Calculated properties

At the rigid-ion Morse (force field) level, BaSrZrSnO6 (space group #216) (biaxially strained by +1% in the (001) plane) shows a volume of 14.4 Å³/atom.

At the DFT (r2SCAN) level, Ge2Si3C3Sn2 (space group #156) (remark: doubtful: it includes the strain energy of another functional's geometry) shows an energy of formation of 0.35 eV/atom.